{"formula": "orthorhombic YSc₄Hf", "sg": "#38", "xc": "DFT (r2SCAN)", "product of resistivity and electron mean free path along the least favourable axis [×10⁻¹⁶ Ω m²]": 43.7, "spin polarization of the current [%]": -1}
{"formula": "cubic lead pyroantimonate", "sg": "#227", "xc": "DFT (r2SCAN)", "absorptive part of the interband relative permittivity at 0.5 eV": 0.84, "absorptive part of the interband relative permittivity at 0.75 eV": 1.5, "absorptive part of the interband relative permittivity at 1 eV": 1.8, "absorptive part of the interband relative permittivity at 1.25 eV": 0.23, "absorptive part of the interband relative permittivity at 1.5 eV": 0.14, "absorptive part of the interband relative permittivity at 2 eV": 0.08}
{"formula": "LaSc2", "sg": "C2/m", "xc": "DFT (r2SCAN)", "N_5d(E_F) of La in states/(eV·La atom)": 0.96, "N_4f(E_F) of La in states/(eV·La atom)": 0.13, "N_3d(E_F) of Sc in states/(eV·Sc atom)": 1.17}
{"formula": "cubic BaIrAs", "sg": "#198", "xc": "r2SCAN+rVV10", "colour parameter L*": 74, "a* coordinate in CIELAB color space": -9, "yellowness (b*)": 0.00, "metric chroma C*_ab": 9}
{"formula": "triclinic C₄H₇Al₃FN₂O₁₂P₃", "sg": "#2", "xc": "r2SCAN+rVV10", "energy above the hull (EAH) [meV atom⁻¹]": 90, "cohesive energy E_c [eV/atom]": 5.33, "density [g/cm^3]": 2.08}
{"formula": "K6OBr2Cl2", "sg": "C2/m", "xc": "r2SCAN+rVV10 shifted to the HSE06 gap", "direct absorption onset at α = 1 μm⁻¹ [eV]": 2.92, "theoretical E_onset − E_g [eV]": 0.12, "direct absorption onset at α = 10 μm⁻¹ [eV]": 5.70, "α at 589 nm (direct transitions only) [per μm]": 0.00, "maximum theoretical PV efficiency for a 0.5-micrometer-thick absorber (direct absorption only) [%]": 5.0}
{"formula": "orthorhombic Ag₂NiPO₄", "sg": "#31", "xc": "hybrid DFT (HSE06)", "maximum absolute site-projected moment within Ni spheres [μ_B]": 1.65}
{"formula": "rhombohedral BaSr₂Zn₉", "sg": "#166", "xc": "DFT (r2SCAN)", "plasma frequency ω_p [eV]": 4.33, "Fermi velocity v_F (rms) [×10⁵ m/s]": 6.10, "figure of merit ρ_0λ [×10⁻¹⁶ Ω m²]": 17.1, "ω_p,min [eV]": 3.75, "ħω_p (max) [eV]": 4.59, "ρλ product along the best axis [×10⁻¹⁶ Ω m²]": 15.4}
{"formula": "rhombohedral Ag₃PdCl₈", "sg": "#166", "xc": "r2SCAN+rVV10", "saturation magnetisation μ_0M_s [T]": 0.041, "P(E_F) [%]": -93}
{"formula": "BaAg2SnSe2S2", "sg": "C2", "xc": "hybrid DFT (HSE06)", "theoretical energy gap [eV]": 1.1}
{"formula": "LaScIn6", "sg": "P4/mmm", "xc": "DFT (r2SCAN)", "unsigned quadrupole coupling constant (QCC) of Sc [MHz]": 6.05, "highest zero-field quadrupole resonance frequency of the Sc nuclei [MHz]": 1.30}
{"formula": "cubic MoMnIrSi", "sg": "#216", "xc": "DFT (r2SCAN)", "absorptive part of the interband relative permittivity at 3 eV": 21, "absorptive part of the interband relative permittivity at 5 eV": 13}